DD-PBE0 predicts that vacant O site in low-density amorphous InGaZnO4 (mass density 5.53 g/cm³) (EF = E_CBM, μ = ½E(O2)) (remark: a learned potential made the glass; not checked against measurements) has a standard deviation over samples of the formation energy at the most stable site, charge +2 of 0.16 eV and a standard deviation over samples of the formation energy at the most stable site, charge 0 of 0.17 eV.